Computed values

Compound, Space group, Case, Method, Result
TaMnNiRh, I-4m2, -, PBEsol+DMFT, largest paramagnetic-state d-shell local moment at long times 2.560 μ_B; largest instantaneous d-shell moment m_inst 2.986 μ_B
Al2 O6 Sn1 Zn1, R3, R3 order with 46% unlike pairs, rigid-ion Morse (force field), "E − E(R3 order, 100% unlike pairs) -34.23 meV atom⁻¹"